Computed values

| Crystal | Space group | Case | Functional | Remark | Result |
|---|---|---|---|---|---|
| In4AlP2As3 | Imm2 | neutral As-on-In antisite (site 3 of 4), 30-atom cell, from the pure elements | vdW-DF3-opt2 | doubtful: it includes the strain energy of another functional's geometry | formation enthalpy 1.70 eV |
| In6Ga2As5Sb3 | Pm | Te substituting for Sb (next to 1 Ga and 3 In), 1 in 6 | r²SCAN | - | calculated electronic gap between occupied and empty levels 0.000 eV |
| (110) InGa2As3 surface | C2221, orthorhombic | thickness t = 11.0 Å | HISS | - | calculated E_gap 1.54 eV |
| Ba3ZnNi2O6 | C2, monoclinic | - | PBEsol | - | heat of formation -1.80 eV per atom |
| (010) AgCu9 surface | C2/m, monoclinic | thickness t = 7.2 Å | r²SCAN | - | calculated E_gap 0.00 eV |
| (11-20) VGaO2 surface | R-3m, rhombohedral | thickness t = 6.9 Å | r²SCAN | - | electronic DOS in a window of about ±0.2 eV centered on the Fermi energy 0.558 states/eV per atom |
| BaScSi | P4/nmm, tetragonal | substitutional lead on the silicon site, 1 of 8 replaced | r²SCAN | - | a-axis length 4.878 Å; c-axis lattice parameter 7.540 Å; average distance from the dopant site to its 4 nearest neighbors 2.985 Å; volume change per atom 2.419 % |
| TaSiTe | P4/nmm, tetragonal | substitutional selenium on the tellurium site, 1 of 8 replaced | MACE-MPA-0 (machine-learned potential) | doubtful: it includes the strain energy of another functional's geometry | substitutional energy -0.45 eV |